DFT results

According to GGA-PBEsol, a neutral Co-on-Ge antisite in Hf4Co7Ge3Si3 (space group R3m) (34-atom cell) has a density of states within about 0.4 eV of the Fermi level of 0.431 states/eV per atom, a spin polarisation near the Fermi level of -0.83 %, a net spin moment of the cell of 2.894 μB and a largest spin moment on one atom of 1.520 μB.